| Crystal | Space group | Functional | Heat of formation [eV per atom] | experiment |
|---|---|---|---|---|
| Ce2FeO5 | Pnma | r2SCAN | -3.09 | - |
| MgRhBi | F-43m | r2SCAN+rVV10 | -0.33 | - |
| Sr2W2N5 | Ima2 | r2SCAN | -0.92 | - |
| chalcopyrite zinc silicon arsenide | I-42d | HSEsol | -0.28 | formation enthalpy -92.9 kJ/mol |
| NiSb2O6 | P42/mnm | r2SCAN | -1.52 | - |
| Mg2CdZnO4 | I-42m | r2SCAN | -2.11 | - |
| LaPtAg | Cmcm | r2SCAN | -0.81 | - |
| AgPtPS2 | Cmc2_1 | rev-vdW-DF2 | -0.38 | - |
| CsCl-type PdBe | - | r2SCAN | -0.58 | - |
| cubic boron arsenide | F-43m | r2SCANh | -0.12 | - |
| K2Cu3Ge5O14 | P-1 | r2SCAN+U+rVV10 | -1.68 | - |
| Sc6GeSe5 | C2/m | r2SCAN | -1.72 | - |
| HgBi2 | P-3m1 | r2SCAN | 0.05 | - |
| Al2C | P6_3/mmc | r2SCAN | -0.07 | - |
| ordered SrSe0.5S0.5 | R-3m | r2SCAN | -2.41 | - |
| AgCdAlTe3 | I-42d | r2SCAN | -0.48 | - |